Computed values

We ran HSE06 hybrid DFT on an interstitial N2 molecule in 1:3:2 amorphous In-Ga-Zn oxide (ratio In:Ga:Zn) (mean over sites beside voids, Fermi level at the conduction band minimum, against N2 gas) (remark: a learned potential made the glass; not checked against measurements; without dispersion) and found that its formation energy (charge 0) is 1.31 eV.